Calculated properties

formula & symmetry & case & functional & near-Fermi-level density of states (DOS, window half-width ≈ 0.4 eV) [states/eV per atom] \\
\hline
TaWN2 & Pmm2 & C substituting for N (next to 6 Ta), 1 in 12 & r2SCAN & 0.344 \\